compound  symmetry  functional  result
SrSeO4  Cmcm, orthorhombic  r2SCAN meta-GGA  rms displacement along one axis at 298 K (Sr) 0.096 Å; rms displacement along one axis at 298 K (Se) 0.090 Å; rms displacement along one axis at 298 K (O) 0.128 Å
Hf6Co23  Fm-3m  r2SCAN meta-GGA  rms displacement along one axis at 298 K (Hf) 0.069 Å; rms displacement along one axis at 298 K (Co) 0.065 Å
Ca6S5  C2/m, monoclinic  r2SCAN+rVV10  rms displacement along one axis at 298 K (Ca) 0.094 Å; rms displacement along one axis at 298 K (S) 0.089 Å
Bi2NiZrO6  P2_1/c, monoclinic  r2SCAN+U  rms displacement along one axis at 298 K (Bi) 0.090 Å; rms displacement along one axis at 298 K (Ni) 0.071 Å; rms displacement along one axis at 298 K (Zr) 0.074 Å; rms displacement along one axis at 298 K (O) 0.094 Å
MgZnNiF6  P-31c, trigonal  r2SCAN+U  rms displacement along one axis at 298 K (Mg) 0.081 Å; rms displacement along one axis at 298 K (Zn) 0.083 Å; rms displacement along one axis at 298 K (Ni) 0.071 Å; rms displacement along one axis at 298 K (F) 0.092 Å
B11 TiAu  P4/nmm  r2SCAN meta-GGA  rms displacement along one axis at 298 K (Ti) 0.070 Å; rms displacement along one axis at 298 K (Au) 0.077 Å
Zr3TiS8  R-3m, rhombohedral  r2SCAN+rVV10  rms displacement along one axis at 298 K (Zr) 0.117 Å; rms displacement along one axis at 298 K (Ti) 0.115 Å; rms displacement along one axis at 298 K (S) 0.102 Å
Au2Se  P4/nmm, tetragonal  r2SCAN+rVV10  rms displacement along one axis at 298 K (Au) 0.140 Å; rms displacement along one axis at 298 K (Se) 0.129 Å
NiTiO3  R3c, rhombohedral  r2SCAN+U  rms displacement along one axis at 298 K (Ni) 0.065 Å; rms displacement along one axis at 298 K (Ti) 0.060 Å; rms displacement along one axis at 298 K (O) 0.071 Å
BiB2O4(OH)  P3_1, trigonal  r2SCAN meta-GGA  rms displacement along one axis at 298 K (Bi) 0.091 Å; rms displacement along one axis at 298 K (H) 0.151 Å; rms displacement along one axis at 298 K (B) 0.076 Å; rms displacement along one axis at 298 K (O) 0.093 Å
BaSc2(P2O7)2  P-1, triclinic  r2SCAN meta-GGA  rms displacement along one axis at 298 K (Ba) 0.121 Å; rms displacement along one axis at 298 K (Sc) 0.075 Å; rms displacement along one axis at 298 K (P) 0.076 Å; rms displacement along one axis at 298 K (O) 0.099 Å
K2Ag2GeS4  Fddd, orthorhombic  r2SCAN meta-GGA  rms displacement along one axis at 298 K (K) 0.189 Å; rms displacement along one axis at 298 K (Ag) 0.181 Å; rms displacement along one axis at 298 K (Ge) 0.117 Å; rms displacement along one axis at 298 K (S) 0.139 Å